DFT results

| Crystal | Space group | Functional | Remark | Result |
|---|---|---|---|---|
| Pb1 Sn4 | I4/m | PET-OMat-S (machine-learned potential) | - | single-crystal elastic constant C44 7.09 GPa; isotropic Poisson ratio (VRH) 0.439; aggregate compressional wave velocity V_P 2.465 km/s; transverse elastic wave velocity in the polycrystal 0.813 km/s; Debye temperature derived from elastic moduli 89.68 K |
| Na3 Se4 Ta1 | I-42m | SevenNet-0 (machine-learned potential) | - | single-crystal elastic constant C44 4.48 GPa; highest Γ-point phonon frequency of the simulation cell 272.2 cm^-1; isotropic Poisson ratio (VRH) 0.358; aggregate compressional wave velocity V_P 2.437 km/s; transverse elastic wave velocity in the polycrystal 1.146 km/s; Debye temperature derived from elastic moduli 119.7 K |
| F6 K1 La1 Pb1 | P3 | SevenNet-0 (machine-learned potential) | - | single-crystal elastic constant C44 21.40 GPa; isotropic Poisson ratio (VRH) 0.298; aggregate compressional wave velocity V_P 3.640 km/s; transverse elastic wave velocity in the polycrystal 1.953 km/s; Debye temperature derived from elastic moduli 256.7 K |
| Al3 Ni2 Ta1 | P4/mmm | PET-OMat-S (machine-learned potential) | - | single-crystal elastic constant C44 118.7 GPa; isotropic Poisson ratio (VRH) 0.295; aggregate compressional wave velocity V_P 5.786 km/s; transverse elastic wave velocity in the polycrystal 3.117 km/s; Debye temperature derived from elastic moduli 434.4 K |
| K1 Li2 Se4 V1 | I-42m | PET-MAD-S 1.6+D3(BJ) (machine-learned potential) | - | single-crystal elastic constant C44 10.36 GPa; highest Γ-point phonon frequency of the simulation cell 374.9 cm^-1; isotropic Poisson ratio (VRH) 0.315; aggregate compressional wave velocity V_P 3.504 km/s; transverse elastic wave velocity in the polycrystal 1.823 km/s; Debye temperature derived from elastic moduli 208.2 K |
| As4 Ga1 N1 Sb4 | I-4 | PET-OMAD-S (machine-learned potential) | - | single-crystal elastic constant C44 9.64 GPa; isotropic Poisson ratio (VRH) 0.384; aggregate compressional wave velocity V_P 3.119 km/s; transverse elastic wave velocity in the polycrystal 1.355 km/s; Debye temperature derived from elastic moduli 158.7 K |
| Al4PAs2Sb | P-42m | GFN1-xTB (tight binding) | - | single-crystal elastic constant C44 33.49 GPa; isotropic Poisson ratio (VRH) 0.355; empirically estimated Vickers hardness 3.431 GPa; aggregate compressional wave velocity V_P 5.147 km/s; transverse elastic wave velocity in the polycrystal 2.442 km/s; Debye temperature derived from elastic moduli 290.3 K |
| C1 N5 V6 | P-3m1 | PET-OMat-S (machine-learned potential) | - | single-crystal elastic constant C44 167.7 GPa; isotropic Poisson ratio (VRH) 0.286; aggregate compressional wave velocity V_P 8.876 km/s; transverse elastic wave velocity in the polycrystal 4.862 km/s; Debye temperature derived from elastic moduli 780.9 K |
| ordered GeS0.25Se0.5Te0.25 | P4/mmm | PBEsol | - | single-crystal elastic constant C44 13.04 GPa; isotropic Poisson ratio (VRH) 0.272 |
| C1 Nb2 Si1 | P63/mmc | PET-OMAD-S (machine-learned potential) | - | single-crystal elastic constant C44 172.8 GPa; isotropic Poisson ratio (VRH) 0.276; aggregate compressional wave velocity V_P 7.024 km/s; transverse elastic wave velocity in the polycrystal 3.909 km/s; Debye temperature derived from elastic moduli 541.5 K |
| RbLi2AsBr6 | R-3 | PET-OMAD-S (machine-learned potential) | - | single-crystal elastic constant C44 4.44 GPa; isotropic Poisson ratio (VRH) 0.274; aggregate compressional wave velocity V_P 2.556 km/s; transverse elastic wave velocity in the polycrystal 1.426 km/s; Debye temperature derived from elastic moduli 149.6 K |
| Cu1 P1 Sn1 | P-62m | PET-OMAD-S (machine-learned potential) | - | single-crystal elastic constant C44 19.61 GPa; isotropic Poisson ratio (VRH) 0.406; aggregate compressional wave velocity V_P 4.070 km/s; transverse elastic wave velocity in the polycrystal 1.623 km/s; Debye temperature derived from elastic moduli 212.0 K |
| Au2 Ge1 La1 Si1 | I4mm | SevenNet-l3i5 (machine-learned potential) | - | single-crystal elastic constant C44 26.87 GPa; isotropic Poisson ratio (VRH) 0.389; aggregate compressional wave velocity V_P 3.494 km/s; transverse elastic wave velocity in the polycrystal 1.492 km/s; Debye temperature derived from elastic moduli 182.7 K |
| Ti4WRu3 | I4/mmm | SevenNet-l3i5 (machine-learned potential) | - | single-crystal elastic constant C44 59.97 GPa; isotropic Poisson ratio (VRH) 0.365; aggregate compressional wave velocity V_P 5.704 km/s; transverse elastic wave velocity in the polycrystal 2.633 km/s; Debye temperature derived from elastic moduli 358.6 K |
| Ba1 Gd2 O3 | P-3m1 | MACE-MPA-0 (machine-learned potential) | not the ground state | single-crystal elastic constant C44 47.41 GPa; isotropic Poisson ratio (VRH) 0.259; aggregate compressional wave velocity V_P 4.336 km/s; transverse elastic wave velocity in the polycrystal 2.472 km/s; Debye temperature derived from elastic moduli 317.6 K |
| O8 Ta1 Ti2 Y1 | I-4m2 | MACE-MPA-0 (machine-learned potential) | - | single-crystal elastic constant C44 8.69 GPa; isotropic Poisson ratio (VRH) 0.409; aggregate compressional wave velocity V_P 6.635 km/s; transverse elastic wave velocity in the polycrystal 2.607 km/s; Debye temperature derived from elastic moduli 376.6 K |
| AlB3P2As2 | P3m1 | HSE06 | - | single-crystal elastic constant C44 73.46 GPa; isotropic Poisson ratio (VRH) 0.201; empirically estimated Vickers hardness 14.06 GPa; aggregate compressional wave velocity V_P 8.017 km/s; transverse elastic wave velocity in the polycrystal 4.905 km/s; Debye temperature derived from elastic moduli 660.6 K |
| Ca1 Mo1 N2 | P63/mmc | PBEsol | - | single-crystal elastic constant C44 168.1 GPa; isotropic Poisson ratio (VRH) 0.221; aggregate compressional wave velocity V_P 8.566 km/s; transverse elastic wave velocity in the polycrystal 5.128 km/s; Debye temperature derived from elastic moduli 759.4 K |
| Co1 Fe2 Mn1 | I4/mmm | MACE-MPA-0 (machine-learned potential) | - | single-crystal elastic constant C44 110.6 GPa; isotropic Poisson ratio (VRH) 0.223; aggregate compressional wave velocity V_P 4.905 km/s; transverse elastic wave velocity in the polycrystal 2.929 km/s; Debye temperature derived from elastic moduli 432.8 K |
| As1 Ga5 N2 Sb2 | R3m | PET-OMat-S (machine-learned potential) | - | single-crystal elastic constant C44 23.58 GPa; isotropic Poisson ratio (VRH) 0.382; aggregate compressional wave velocity V_P 3.732 km/s; transverse elastic wave velocity in the polycrystal 1.634 km/s; Debye temperature derived from elastic moduli 199.8 K |
| ordered Sn0.8Ge0.2S | R-3m | MACE-MPA-0 (machine-learned potential) | - | single-crystal elastic constant C44 36.49 GPa; isotropic Poisson ratio (VRH) 0.334; aggregate compressional wave velocity V_P 4.317 km/s; transverse elastic wave velocity in the polycrystal 2.156 km/s; Debye temperature derived from elastic moduli 249.4 K |
| SrPtSi2 | R-3m | PET-OMat-S (machine-learned potential) | - | single-crystal elastic constant C44 39.97 GPa; isotropic Poisson ratio (VRH) 0.363; aggregate compressional wave velocity V_P 4.022 km/s; transverse elastic wave velocity in the polycrystal 1.866 km/s; Debye temperature derived from elastic moduli 227.3 K |
| ordered Ga0.2Al0.8N | I-4 | PET-MAD-S 1.6 (machine-learned potential) | - | single-crystal elastic constant C44 186.0 GPa; isotropic Poisson ratio (VRH) 0.230; empirically estimated Vickers hardness 19.31 GPa; aggregate compressional wave velocity V_P 9.706 km/s; transverse elastic wave velocity in the polycrystal 5.748 km/s; Debye temperature derived from elastic moduli 862.2 K |
| ordered Mg0.4Zn0.6Se | I4/mmm | MACE-MPA-0 (machine-learned potential) | - | single-crystal elastic constant C44 37.94 GPa; isotropic Poisson ratio (VRH) 0.262; aggregate compressional wave velocity V_P 4.696 km/s; transverse elastic wave velocity in the polycrystal 2.668 km/s; Debye temperature derived from elastic moduli 325.8 K |